Simulation summary

With B3LYP, we obtain for PdCs2Se8 (I4_1/acd) (on the r2SCAN+rVV10 structure) a calculated band gap of 2.42 eV.

Calculations on Ta2Sn2O7 (Fd-3m) (on the r2SCAN structure) with G0W0@r2SCAN, plus r2SCAN's shift by spin-orbit coupling yield a calculated band gap of 2.59 eV.